Simulation summary

Measurements on NdGaO3 (Pnma) find a = 3.851 Å (perovskite, pseudocubic one-formula cell, on the paper's own axes). perovskite neodymium gallium oxide was studied in MS2, where its lattice constant a equals 5.516 Å, its length of lattice vector b equals 7.723 Å and its c equals 5.413 Å.